DFT results

Task: estimate the PBEsol on rescaled r2SCAN geometries result for a free-standing 0.57 nm diameter [111] nanowire of Cu (Fm-3m) (14 atoms per repeat) (remark: this method missed its lab check on elements' work functions).
Answer: work function Φ 4.32 eV

Q: What does RPBE on rescaled r2SCAN geometries give for a substrate-free layer, 1.02 nm thick, parallel to the (001) plane of tetragonal titanium aluminide (TiAl) (No. 123) (5 atomic monolayers, Al termination top and bottom, 4-atom cell indexing) (remark: this method missed its lab check on elements' work functions)?
A: The work function Φ is 4.00 eV.

Task: estimate the rev-vdW-DF2 result for an adlayer of atomic P on Mo(110) (1.12 nm² cell).
Answer: Φ(θ = 8.0 nm⁻²) 5.62 eV, Bader net charge per adsorbed species (mean) at 8.0/nm² -0.48 e, Φ(θ = 10.7 nm⁻²) 5.48 eV, Bader net charge per adsorbed species (mean) at 10.7/nm² -0.40 e, Φ(θ = 12.5 nm⁻²) 5.36 eV and Bader net charge per adsorbed species (mean) at 12.5/nm² -0.36 e

Q: What does rev-vdW-DF2//r2SCAN+rVV10 give for initially bare RuAl(110), after adsorbing 8.0 F per nm² (1.00 nm² cell) (remark: a rebuilt layer, which a real surface needn't reach; r2SCAN+rVV10 missed its lab check on level shifts; r2SCAN+rVV10's magnetism here may be an artefact)?
A: The work function Φ is 4.60 eV and the Δφ vs. the unmodified surface is -0.33 eV.

Q: What does rev-vdW-DF2 give for SiF on Rh(111) (slab cell with a surface area of 1.01 nm²)?
A: The Φ(θ = 1.0 nm⁻²) is 5.61 eV, the Bader net charge per adsorbed species (mean) at 1.0/nm² is 0.81 e, the Φ(θ = 4.0 nm⁻²) is 5.87 eV, the Bader net charge per adsorbed species (mean) at 4.0/nm² is 0.85 e, the Φ(θ = 6.0 nm⁻²) is 5.96 eV and the Bader net charge per adsorbed species (mean) at 6.0/nm² is 0.85 e.

Task: estimate the r2SCAN+rVV10 result for Cu grown pseudomorphically on Au(111) (coverage of 1 monolayer).
Answer: Φ 4.54 eV, d_min between first-ML atoms and substrate Au 2.62 Å, QTAIM (Bader) charge per atom of the first layer 0.14 e, magnitude of the Hirshfeld spin population N↑ − N↓ per atom in the top layer 0.00 μ_B and d-band center (εd) of the topmost layer relative to EF -2.15 eV

Task: estimate the r²SCAN result for a substrate-free layer, 3.11 nm thick, parallel to the (111) plane of cubic iridium (Ir) (No. 225) (14 atomic planes, ordered array of 7.8 O adatoms per nm² on the upper surface) (remark: this method missed its lab check on elements' work functions).
Answer: average work function of the top and bottom surfaces 5.82 eV

Task: estimate the rev-vdW-DF2 result for Mg adatom on a free-standing 1H-NbS2 monolayer with a V_S2 column vacancy (top and bottom S of the same column missing) (adsorbed state, 46-atom supercell of the sheet).
Answer: φ on the metal-atom side 5.51 eV